Crystal & Case & Functional & Remark & Result \\
\hline
InGaZnO$_{4}$ (amorphous, quench rate = 270 K/ps) & O atom (bonded to 1 In, 1 Ga and 1 Zn at 1.82 to 2.11 Å), defect-free, melt-quenched sample 8 & HSE06 on r²SCAN geometries & such values missed their lab check; a learned potential made the glass; the sign means little, as η is near 1 & ¹⁷O quadrupolar coupling constant C_Q 2.55 MHz \\
non-crystalline In-Ga oxide of metal composition In:Ga = 3:1 & O atom (bonded to 2 In and 1 Ga; 3.73 Å from the defect) at an O vacancy holding one H (charge +1; as H on metal; the missing O was bonded to 1 In and 2 Ga; nearest metals Ga at 2.1 Å, In at 2.3 Å, Ga at 2.7 Å, Ga at 3.3 Å and In at 3.5 Å) & HSE06 on r²SCAN geometries & such values missed their lab check; a learned potential made the glass & ¹⁷O quadrupolar coupling constant C_Q 4.75 MHz \\
amorphous In-Ga-Zn oxide (In:Ga:Zn = 2:1:1) & O atom (bonded to 2 In and 1 Ga; 3.11 Å from the defect) at interstitial H (charge +1; as a hydroxyl; nearest metals In at 2.7 Å, In at 2.7 Å, In at 2.8 Å, In at 3.2 Å and Ga at 3.4 Å) & r²SCAN & such values missed their lab check; a learned potential made the glass; the sign means little, as η is near 1 & ¹⁷O quadrupolar coupling constant C_Q -4.76 MHz; EFG asymmetry parameter η 0.99 \\
amorphous In-Ga-Zn oxide (In:Ga:Zn = 2:2:1) & O atom (bonded to 1 In and 2 Zn; 3.98 Å from the defect) at interstitial H (charge -1; as H on metal; nearest metals Zn at 1.6 Å, In at 2.0 Å, In at 3.3 Å, Ga at 3.4 Å and In at 3.6 Å) & LAK on r²SCAN geometries & such values missed their lab check; a learned potential made the glass; usually not the lowest form at this charge; includes a lasting rearrangement of the glass & ¹⁷O quadrupolar coupling constant C_Q 4.46 MHz \\